When NaLiSe (space group F-43m, cubic) is calculated with LDA, the formation energy referenced to the Fm-3m phases of Li2Se and Na2Se is 53.82 meV/atom.